| compound | symmetry | system | theory | remark | result |
|---|---|---|---|---|---|
| CrH2 | Fm-3m, No. 225 | - | DFT (LDA) | not the ground state | density of states N(E) averaged over approximately EF ± 0.2 eV 0.713 states/eV per atom; average vF 3.092 10⁵ m/s; highest spin moment of any atom 0.000 Bohr magnetons; spin polarization P close to the Fermi level 25.57 % |
| CaPb2 | P6_3/mmc, No. 194 | -2% equibiaxial strain in (0001) | revPBE | - | density of states N(E) averaged over approximately EF ± 0.2 eV 0.446 states/eV per atom; strain-induced change in total energy 8.057 meV per atom; avg. in-plane stress (+ = tension) -1.568 GPa |
| ZnPtSe2 | P-3m1, No. 164 | - | TPSS | - | density of states N(E) averaged over approximately EF ± 0.2 eV 0.518 states/eV per atom; average vF 5.062 10⁵ m/s |
| PtAuAg2Zn4 | Pmmm, No. 47 | - | DFT-PBEsol | - | density of states N(E) averaged over approximately EF ± 0.2 eV 0.290 states/eV per atom |
| Hf3V2N5 | R-3m | +1% biaxial strain in the (0001) plane | rev-vdW-DF2 | - | density of states N(E) averaged over approximately EF ± 0.2 eV 0.505 states/eV per atom |
| AgCu4NiSn2 | Amm2, No. 38 | -0.5% equibiaxial strain in (100) | DFT-PBE | - | density of states N(E) averaged over approximately EF ± 0.2 eV 0.379 states/eV per atom |
| MnNbSb2 | P-3m1, No. 164 | - | DFT-PBEsol | - | density of states N(E) averaged over approximately EF ± 0.2 eV 0.653 states/eV per atom; average vF 2.889 10⁵ m/s; spin polarization P close to the Fermi level -27.78 %; highest spin moment of any atom 3.134 Bohr magnetons |
| TaSi4C5 | R3m | - | GFN1-xTB (tight binding) | - | density of states N(E) averaged over approximately EF ± 0.2 eV 0.321 states/eV per atom |